Compound  Case  Functional  Remark  Shortest bond length W-W [Å]  Longest bond length W-W [Å]  Shortest bond length W-F (to the adsorbate) [Å]  Longest bond length W-F (to the adsorbate) [Å]
pristine W(110)  surface W atom (bonded to 10 W, and to 2 F of the adsorbate; level with the adsorbate-free surface's top heavy atom) beside reacted SF6 (split into FS (on W) and 5 × F (on W)), surface concentration Γ = 0.88 nm⁻²  r2SCAN+rVV10  other products may be lower  2.66  3.28  2.11  2.37